{"compound": "MnNbTe4", "space_group": "P2/m, No. 10", "system": "at the lattice parameters of IrMnTe4", "method": "rVV10", "average DOS within approximately ±0.2 eV of the Fermi level [states/eV per atom]": 0.578, "spin polarisation in the vicinity of the Fermi level [%]": 23.26, "largest atomic spin magnetic moment [μ_B]": 3.385}
{"compound": "BiLiOSe", "space_group": "P4/nmm, No. 129", "method": "rVV10", "V/N [Å3/atom]": 18}
{"compound": "AlGa4AuSb6", "space_group": "P3m1, No. 156", "method": "vdW-DF2", "average DOS within approximately ±0.4 eV of the Fermi level [states/eV per atom]": 0.335}
{"compound": "AgAlO2", "space_group": "P63/mmc", "method": "GW (G0W0 from LDA)", "theoretical E_gap [eV]": 2.8, "observed": "AgAlO2 (β, cristobalite type): band gap 2.95 eV"}
{"compound": "SnAlCaH", "space_group": "P3m1, No. 156", "method": "LDA", "V/N [Å3/atom]": 19}
{"compound": "Ga3AlSbAs3", "space_group": "Amm2", "method": "LDA", "formation energy referenced to the Amm2 phases of Ga3AlSb4 and Ga3AlAs4 [meV atom⁻¹]": 41.16}
{"compound": "Al3PtRh2", "space_group": "P4/mmm, No. 123", "system": "at the lattice parameters of Rh2CuAl3", "method": "r2SCAN", "theoretical E_gap [eV]": 0.0}
{"compound": "ordered Cd0.5Zn0.5Te", "space_group": "R3m, No. 160", "method": "HSE06", "V/N [Å3/atom]": 32}
{"compound": "Cu2CaSiSe4", "space_group": "I-42m, No. 121", "method": "r²SCAN+D4", "electron effective mass m* [m_0]": 0.18}
{"compound": "ordered CuIn0.5Ga0.5", "space_group": "P4/mmm, No. 123", "method": "r²SCAN+SOC", "remark": "doubtful", "average vF [10⁵ m/s]": 8.726}
{"compound": "ordered AlP0.6Sb0.4", "space_group": "I-4m2, No. 119", "method": "PBEsol", "lowest optical phonon frequency at Γ (imaginary shown as negative) [cm-1]": 50.35}
{"compound": "NbTa2AsB2", "space_group": "Amm2, No. 38", "method": "PET-OMAD-S (machine-learned potential)", "V/N [Å3/atom]": 14}
{"compound": "Cu2ZnAu3Ni6", "space_group": "C2/m, No. 12", "method": "PET-OMat-S (machine-learned potential)", "bulk elastic modulus [GPa]": 168}
{"compound": "MgGeO3", "space_group": "R32", "method": "LDA", "arithmetic mean of the Voigt and Reuss shear moduli [GPa]": 109.6, "Young's modulus (Voigt–Reuss–Hill average) [GPa]": 277.8, "elastic stiffness constant C11 [GPa]": 344.0, "elastic stiffness constant C12 [GPa]": 139.1, "elastic stiffness constant C13 [GPa]": 111.5}
{"compound": "MgSrCs2Br6", "space_group": "Fm-3m, No. 225", "method": "CAM-B3LYP", "remark": "without LO-TO splitting", "highest optical phonon frequency at Γ [cm-1]": 207}
{"compound": "ordered Sc0.5In0.5N", "space_group": "R-3m, No. 166", "system": "at 3 gigapascals", "method": "HSE06", "theoretical E_gap [eV]": 3.1}
{"compound": "Mg3ZnO4", "space_group": "P-6m2", "system": "-0.75% biaxial strain in the (0001) plane", "method": "LAK", "theoretical Eg (direct) [eV]": 3.456}
{"compound": "ZnRh2Si", "space_group": "P4/mmm, No. 123", "method": "MACE-MPA-0 (machine-learned potential)", "V/N [Å3/atom]": 13}
{"compound": "Co2P2O7", "space_group": "C2/m", "method": "mTASK", "largest atomic spin magnetic moment [μ_B]": 2.827}
{"compound": "MoSrO3", "space_group": "C2/m, No. 12", "method": "r2SCAN", "mean Mo–neighbor distance (6 nearest neighbors) [Å]": 1.986}
{"compound": "Al9RhMo2", "space_group": "P312, No. 149", "method": "r2SCAN", "average DOS within approximately ±0.4 eV of the Fermi level [states/eV per atom]": 0.326}
{"compound": "HfMg6O8", "space_group": "Fm-3m, No. 225", "method": "PBEsol", "theoretical E_gap [eV]": 4.3}
{"compound": "SnIrF6", "space_group": "R-3", "system": "on the lattice of PbIrF6", "method": "PBEsol", "average DOS within approximately ±0.2 eV of the Fermi level [states/eV per atom]": 0.853, "largest atomic spin magnetic moment [μ_B]": 0.500}
{"compound": "BeMgGe2As4", "space_group": "I-4, No. 82", "method": "rVV10", "formation energy from the elements [eV atom⁻¹]": -0.2}
{"compound": "MoWS2Se2", "space_group": "Cm", "method": "r²SCAN+D3(BJ)", "mean W–neighbor distance (6 nearest neighbors) [Å]": 2.464}
{"compound": "ZnHgCd2Te4", "space_group": "Pmm2, No. 25", "method": "r²SCAN+rVV10", "formation energy from the elements [eV atom⁻¹]": -0.4}
{"compound": "ZnNa2GeTe4", "space_group": "I-4, No. 82", "method": "HSE06", "electron effective mass m* [m_0]": 1.05}
{"compound": "PdTi5", "space_group": "P4/mmm, No. 123", "method": "PBEsol", "V/N [Å3/atom]": 16}
{"compound": "Pt5S3Se5Te2", "space_group": "P3m1, No. 156", "system": "at 2 gigapascals", "method": "LDA (VWN)", "average DOS within approximately ±0.4 eV of the Fermi level [states/eV per atom]": 0.310}
{"compound": "W2NbCN2", "space_group": "Cm, No. 8", "method": "LDA", "V/N [Å3/atom]": 10}
{"compound": "Zr3Au6Fe2Co", "space_group": "C2/m", "method": "r2SCAN", "lowest optical phonon frequency at Γ (imaginary shown as negative) [cm-1]": 46.34}
{"compound": "Zr2VTa", "space_group": "R-3m", "method": "PBEsol+SOC", "remark": "not the ground state", "magnetic moment per atom [Bohr magnetons per atom]": 0.0}